Calculated properties

With r²SCAN+rVV10, we obtain for C6H8Cu2Mo3N6O10 [No. 2] a number of 3d electrons per copper atom in filled states of 9.7, a VBM-referenced center of mass of the occupied Cu 3d partial DOS of -0.69 eV, a number of 4d electrons per molybdenum atom in filled states of 3.4, a VBM-referenced center of mass of the occupied Mo 4d partial DOS of -5.71 eV, a number of 2p electrons per carbon atom in filled states of 2.5 and a VBM-referenced center of mass of the occupied C 2p partial DOS of -6.78 eV.

With r²SCAN+rVV10, we obtain for C24H18Cl4N2O8 [No. 2] an elastic constant C11 of 22.8 GPa, an elastic constant C12 of 18.8 GPa, an elastic constant C13 of 18.1 GPa, an elastic constant C22 of 34.1 GPa, an elastic constant C23 of 10.4 GPa and an elastic constant C33 of 27.5 GPa.

Calculations on Er3Pd7P4 [No. 12] with r2SCAN yield a shear modulus of 56.7 GPa, a tensile modulus of 151 GPa, a Poisson's ratio (μ) of 0.33, a mass per unit volume of 9.96 g/cc, a B of 148 GPa and a universal anisotropy index A^U of 0.17.

Calculations on SrAc3Fe4O12 [Amm2] with r²SCAN+U yield a number of 2p electrons per oxygen atom in filled states of 5.0 and a centre of gravity of the occupied O 2p states with respect to the Fermi energy of -2.86 eV.

With r2SCAN, we obtain for TiTa2Ge6 [No. 21] a nearest-neighbour spacing d(Ge–Ge) of 2.64 angstrom, a dNN(Ti–Ge) of 2.65 angstrom and a dNN(Ta–Ge) of 2.68 angstrom.

Calculations on Cs2Mg3H8 [No. 12] with r2SCAN yield a splitting of the top two valence bands of 0.36 eV.

With r2SCAN, we obtain for Sc8Sn2Te [No. 12] a N(EF) including spin-orbit coupling of 0.64 per eV per atom.

Calculations on C16H20O2 [No. 2] with r²SCAN+rVV10 yield an electron effective mass of 5.70 m_0.